{"compound": "BeHF", "space_group": "I212121", "system": "-1% biaxial strain in the (100) plane", "method": "DFT-PBEsol", "average volume per atom [Å³/atom]": 10.3}